Calculated properties

Q: What does TASK give for AsCd₂Ge₂P₃ (space group C2)?
A: The theoretical bandgap energy is 1.50 eV.

Task: estimate the r2SCAN result for Co₄FeGa₂V (space group R3̄m).
Answer: V/N 11.7 A^3/atom

Q: What does DD-RSH-CAM give for GeIn₂N₄Zn (space group I4̄2m)?
A: The theoretical electronic band gap from the dielectric-dependent range-separated hybrid DD-RSH-CAM is 1.69 eV.

Task: estimate the r²SCAN+U result for the neutral point defect Vac(Te) in FeLaO₆Te (space group P312) (Te-rich).
Answer: formation energy 9.98 eV

Q: What does r2SCAN give for Ni2ZnB (space group C2/m) (face: (0 0 1), rich: Zn)?
A: The surface energy of the most stable (001) termination in the Zn-rich limit is 1.27 J m⁻² and the work function of the most stable (001) termination in the Zn-rich limit is 4.53 eV.

Task: estimate the PBEsol result for FePZr (space group Pnma).
Answer: area-weighted mean surface energy from the Wulff construction 2.35 J m⁻², fraction of the Wulff shape covered by the predominant {hkl} family 25.8 %, flatness of the equilibrium crystal shape 1.02, elongation of the Wulff shape 1.09, Wulff shape sphericity Ψ 0.96 and energy of formation of a 5 nm nanocrystal -0.943 eV atom⁻¹

Q: What does PBEsol give for Y2Ir2Al (space group Immm)?
A: The V/N is 19.7 A^3/atom.

Task: estimate the r²SCAN+U result for CeCrO₆Sb (space group P3̄1c).
Answer: B0 175 GPa

Task: estimate the r²SCAN+rVV10 result for Rb2Al2Sb3 (space group Pbca).
Answer: ΔEf -0.28 eV atom⁻¹

Task: estimate the r²SCAN+rVV10 result for the Ag₅Hg(131) surface (space group Cmmm).
Answer: γ_surf 1.08 J m⁻²

Q: What does r2SCAN give for ScGaO3 (space group P63cm)?
A: The electronic contribution to the dielectric constant from r2SCAN is 4.16.

Q: What does r²SCAN+rVV10 give for the (11-20) surface of AgPbBr3 (space group R3c)?
A: The γ_surf is 0.32 J m⁻².

Task: estimate the r2SCAN result for YCuTe2 (space group P2/m).
Answer: density 6.04 g cm⁻³, formation energy with respect to competing phases 25 meV/atom and cohesive energy (E_coh) 4.20 eV atom⁻¹

Task: estimate the r²SCAN+rVV10 result for GaAl7Si16O40(O2)4 (space group P1).
Answer: B0 57 GPa

Q: What does r2SCAN give for H₂NTi₈ (space group P3̄m1)?
A: The V/N is 13.5 A^3/atom.

Q: What does r2SCAN give for Be₄LiP₃ (space group R3̄m)?
A: The modulus of rigidity (G) is 56 GPa and the Young modulus is 133 GPa.